Calculated properties

Formula  Symmetry  Functional  Index of refraction along b at a wavelength of 589 nm  Refractive index (589 nm, 6° from c)  Principal refractive index at 589 nm (axis close to the bc-plane normal)
C₃H₅CdCl₃N₂  C2/c  r²SCAN+rVV10 shifted to the HSE06 gap  1.71  1.77  1.81